Calculated properties

DFT (r2SCAN) run on NiSi [Pnma], P migration by the interstitial mechanism, at rest P takes a site of Si and pushes that atom out, at the highest saddle for diffusion along [010], P next to 4 Si and 6 Ni finished: shortest phosphorus-silicon distance = 2.23 Å, shortest phosphorus-nickel distance = 2.23 Å, distance between the P atom and the closest Si site of the perfect lattice = 1.81 Å